Simulation summary

We ran r2SCAN+rVV10 on the reaction Si2H6(g) + H* → SiH3* + SiH4(g) (exchange with a surface group; the molecule's Si atom gives one of its own H atoms to the leaving group, and takes the surface's) at a surface Si atom on H-passivated Si(111) (cell cross-section 1.15 nm² parallel to the surface) and found that its d(Si–Si) at the TS (bond formed) is 3.51 Å, its distance between Si and H at the transition state, the shorter of two bonds the reaction forms is 1.61 Å, its distance between Si and H at the transition state, the longer of two bonds the reaction forms is 2.13 Å, its TS bond length of the Si–Si bond that is cleaved is 2.76 Å, its R(Si-H) in the transition-state geometry, shorter of the two bonds broken is 1.52 Å and its R(Si-H) in the transition-state geometry, longer of the two bonds broken is 1.68 Å. We ran r2SCAN+rVV10 on the reaction SiCl2(g) + H* → SiHCl2* (insertion in a surface bond) at a surface Si atom on Si(001)-(2×1):H with a single Ge atom directly beneath the reaction site (cell cross-section 2.36 nm² parallel to the surface) and found that its d(Si–Si) at the TS (bond formed) is 2.34 Å, its transition-state interatomic distance of the Si–H bond made in the reaction is 1.66 Å, its TS bond length of the Si–H bond that is cleaved is 1.84 Å and its lower bound on the imaginary frequency of the transition state is 352 1/cm.